Calculated properties

Within DFT-PBEsol, the PdIn2(010) surface (space group I4/mmm) (5.5 Å slab) is found to have an E_surf of 0.85 J/m2.

Within DFT-PBEsol, a (11-20) slab of Ca2NCl (calcium nitride chloride) (space group R-3m) (10.9 Å slab) is found to have an E_surf of 1.02 J/m2.

Within DFT-PBE, the (11-20) surface of MgHgZn2O4 (space group P3m1) (8.4 Å film) is found to have an E_surf of 0.64 J/m2.

the TiCrSb2(11-20) surface (space group P-3m1) (8.1 Å slab) was studied in DFT-PBE (remark: doubtful: it includes the strain energy of another functional's geometry), where its E_surf equals 1.14 J/m2.

A (11-20) slab of Mg3P2 (magnesium phosphide) (space group P-3m1) (10.3 Å slab) was studied in LAK (remark: doubtful: it includes the strain energy of another functional's geometry), where its E_surf equals 0.93 J/m2.

Within DFT-PBEsol, the TiIrSi2(001) surface (space group P2_1/m) (18.1 Å slab) is found to have an E_surf of 2.10 J/m2.

Within DFT-PBEsol, a (10-10) slab of Nb2C (diniobium carbide) (space group P-3m1) (8.1 Å slab) is found to have an E_surf of 3.36 J/m2.

Within PET-MAD-S 1.6 (machine-learned potential), the Al2GaAs3(100) surface (space group I-4m2) (4.0 Å slab) is found to have an E_surf of 0.64 J/m2.

the Cs3BrI2(100) surface (space group Cmmm) (6.3 Å slab) was studied in DFT-PBEsol, where its E_surf equals 0.12 J/m2.

Within optB88-vdW, the ordered SrHf0.5Zr0.5O3(100) surface (space group I4/m) (11.5 Å slab) (remark: doubtful: it includes the strain energy of another functional's geometry) is found to have an E_surf of 1.47 J/m2.

The (001) surface of Ca3NAs (space group Pnma) (13.3 Å film) was studied in PBE+D3(BJ) (remark: doubtful: it includes the strain energy of another functional's geometry), where its E_surf equals 1.07 J/m2.

Experiment gives TiO2 (rutile, P42/mnm) a mean surface energy of 2.2 J/m² (surface enthalpy). A (001) slab of TiO2 (titanium dioxide) (space group Pnma) (9.0 Å slab) was studied in Buckingham (force field), where its E_surf equals 0.74 J/m2.